Simulation summary

Mg$_{2}$MnIr$_{5}$B$_{2}$ (P4/mbm, tetragonal), point defect Mn$_{\mathrm{Mg}}^{×}$, 40-atom supercell, referenced to the pure elements by r²SCAN (remark: not the ground state; doubtful: it includes the strain energy of another functional's geometry) → formation energy 0.50 eV
NbZn$_{2}$Ga (P4/mmm, tetragonal), point defect Nb$_{\mathrm{Ga}}^{×}$, 32-atom supercell, referenced to the pure elements by PBEsol → formation energy 1.75 eV
Ge$_{5}$Si$_{7}$ (P2, monoclinic), point defect Li$_{\mathrm{i}}^{×}$, 48-atom supercell, Ge-rich conditions by r2SCAN+SOC (remark: doubtful: it includes the strain energy of another functional's geometry) → formation energy 0.30 eV
PdAu$_{3}$Cu$_{2}$In$_{3}$ (P$\bar{6}$2m, hexagonal), point defect N$_{\mathrm{i}}^{×}$, 27-atom supercell, referenced to the pure elements by HSE06 (remark: doubtful: it includes the strain energy of another functional's geometry) → formation energy 3.03 eV
InCoTiS$_{3}$ (P2$_{1}$/m, monoclinic), point defect S$_{\mathrm{i}}^{×}$, 36-atom supercell, referenced to the pure elements by HSE06 (remark: doubtful: it includes the strain energy of another functional's geometry) → formation energy 0.71 eV
barium hydride nitride (Ba$_{2}$NH) (R3m, rhombohedral), point defect H$_{\mathrm{i}}^{×}$, 28-atom supercell, referenced to the pure elements by PBEsol → formation energy -0.11 eV
InGa3TeSe3 (P1), neutral Ga vacancy (site 5 of 6), 32-atom cell, from the pure elements by rVV10 (remark: doubtful) → formation energy 2.07 eV
CrIr2Rh (I-4m2), neutral Rh vacancy, 32-atom cell, from the pure elements by LDA → formation energy 2.93 eV
ordered Ba$_{0.5}$Sr$_{0.5}$Zn (R3m, rhombohedral), point defect Zn$_{\mathrm{i}}^{×}$, 28-atom supercell, referenced to the pure elements by HSE06 (remark: doubtful: it includes the strain energy of another functional's geometry) → formation energy 0.05 eV
Al2CO (I-42d), neutral He interstitial, 32-atom cell, from the pure elements by rVV10 (remark: doubtful: it includes the strain energy of another functional's geometry) → formation energy 2.38 eV
Zr4SnC2Se (P-6m2), neutral Se-on-C antisite, 32-atom cell, from the pure elements by rSCAN (remark: doubtful: it includes the strain energy of another functional's geometry) → formation energy 1.23 eV
ordered Ba$_{2}$AuAs$_{0.5}$P$_{0.5}$ (P2/m, monoclinic), point defect V$_{\mathrm{As}}^{×}$, 32-atom supercell, referenced to the pure elements by BEEF-vdW (remark: doubtful: it includes the strain energy of another functional's geometry) → formation energy 2.56 eV
ordered PbS$_{0.5}$Se$_{0.375}$Te$_{0.125}$ (P$\bar{1}$, triclinic), point defect Te$_{\mathrm{S}}^{×}$ (site 1 of 2), 32-atom supercell, referenced to the pure elements by PET-OMat-S (machine-learned potential) → formation energy 0.47 eV
Sc8As3PTe3 (R-3m), neutral As-on-Te antisite, 30-atom cell, from the pure elements by vdW-DF3-opt1 (remark: doubtful: it includes the strain energy of another functional's geometry) → formation energy -0.09 eV
CdIn$_{2}$SeTe$_{3}$ (P1, triclinic), point defect V$_{\mathrm{In}}^{×}$ (site 1 of 2), 35-atom supercell, referenced to the pure elements by PBEsol → formation energy 2.71 eV
Ti$_{2}$Cr$_{2}$CN$_{3}$ (R$\bar{3}$m, rhombohedral), point defect V$_{\mathrm{Cr}}^{×}$, 32-atom supercell, referenced to the pure elements by r2SCAN+rVV10 → formation energy 2.43 eV
MnRh (Pm-3m), neutral Rh vacancy, 32-atom cell, Mn-rich by PBEsol → formation energy 2.05 eV
Ba$_{2}$MgSbO$_{6}$ (Fm$\bar{3}$m, cubic), point defect O$_{\mathrm{i}}^{×}$, 30-atom supercell, referenced to the pure elements by LDA (remark: doubtful: it includes the strain energy of another functional's geometry) → formation energy 0.59 eV
Sc$_{4}$CuC$_{2}$Sb (P$\bar{6}$m2, hexagonal), point defect V$_{\mathrm{Sc}}^{×}$ (site 2 of 2), 32-atom supercell, referenced to the pure elements by r2SCAN+SOC → formation energy 3.37 eV
Pd$_{4}$Cu$_{3}$Sn$_{2}$ (C2/m, monoclinic), point defect V$_{\mathrm{Sn}}^{×}$, 36-atom supercell, referenced to the pure elements by r2SCAN+D3(BJ)-ATM (remark: doubtful) → formation energy 2.29 eV
Nb$_{5}$W$_{2}$ (I4/mmm, tetragonal), point defect V$_{\mathrm{Nb}}^{×}$ (site 2 of 3), 35-atom supercell, W-rich conditions by r2SCAN+SOC (remark: doubtful: it includes the strain energy of another functional's geometry) → formation energy 3.94 eV
SrLaIr (P3m1, trigonal), point defect La$_{\mathrm{Ir}}^{×}$, 27-atom supercell, referenced to the pure elements by HSE06 (remark: doubtful: it includes the strain energy of another functional's geometry) → formation energy 2.02 eV
CaMg$_{14}$Zr (P$\bar{6}$m2, hexagonal), point defect Ca$_{\mathrm{Mg}}^{×}$ (next to 2 Ca and 10 Mg), 32-atom supercell, referenced to the pure elements by HSE06 (remark: doubtful: it includes the strain energy of another functional's geometry) → formation energy 0.61 eV
ordered Sn$_{0.125}$Si$_{0.875}$C (C2, monoclinic), point defect V$_{\mathrm{Si}}^{×}$ (site 4 of 4), 48-atom supercell, referenced to the pure elements by PBEsol → formation energy 8.06 eV